Calculated properties

Compound, Symmetry, System, Theory, Volume [Å³ per atom]
Co4N, Pm-3m, uniaxial [001] strain of +2%, DFT-LDA, 10
Rb2NbI6, Fm-3m, -, DFT (PBEsol), 39